* layered hexagonal GaN, held flat, with Zr substituted on 18.8% of cation sites and 6.25% of cation sites left vacant for charge compensation, stress-free, Ga36Zr9N48 SQS supercell, one configuration: LDA (remark: not checked against measurements) energy difference from the wurtzite phase, E − E_wurtzite 267.5 meV per formula unit
* halite-type Al0.75Sc0.25N with lutetium replacing 4.17% of the host cations, stress-free, Al34Sc12Lu2N48 SQS supercell, one configuration: PBEsol (remark: the same calculation in r2SCAN+rVV10 missed its lab check) energy difference from the wurtzite phase, E − E_wurtzite 88.5 meV per formula unit
* Zn-Ti codoped zincblende GaN with 8.33% and 8.33% of the cations replaced, respectively, stress-free, Ga40Zn4Ti4N48 SQS supercell, one configuration: HSE06 on r²SCAN+rVV10 geometries (remark: not checked against measurements) energy difference from the wurtzite phase, E − E_wurtzite 5.1 meV per formula unit
* h-BN-like GaN with 41.7% Lu substitution on the cation sublattice, layers constrained to be planar, stress-free, Ga28Lu20N48 SQS supercell, one configuration: r²SCAN+rVV10 (remark: not checked against measurements) energy difference from the wurtzite phase, E − E_wurtzite 176.7 meV per formula unit
* layered hexagonal GaN alloyed with Mg and Ta (25% and 12.5% of the cation sublattice, respectively), flat layers imposed, stress-free, Ga30Mg12Ta6N48 SQS supercell, one configuration: r2SCAN (remark: not checked against measurements) energy difference from the wurtzite phase, E − E_wurtzite 222.2 meV per formula unit
* layered hexagonal (held flat) AlN with Sc on 16.7% of the cation sites, with the dopants filling adjacent basal planes in turn, stress-free, Al40Sc8N48 cell: HSE06 on r²SCAN+rVV10 geometries (remark: not checked against measurements) energy difference from the wurtzite phase, E − E_wurtzite 141.1 meV per formula unit
* zincblende Al0.67Sc0.33N with 2.08% of the cations replaced by Be and 2.08% of the anions by O, stress-free, Al31Sc16BeN47O SQS supercell, one configuration: LDA (remark: not checked against measurements) energy difference from the wurtzite phase, E − E_wurtzite 104.9 meV per formula unit
* halite-type Ga0.75Sc0.25N with lutetium replacing 4.17% of the host cations, stress-free, Ga34Sc12Lu2N48 SQS supercell, one configuration: r²SCAN+rVV10 (remark: this method missed its lab check) energy difference from the wurtzite phase, E − E_wurtzite 432.8 meV per formula unit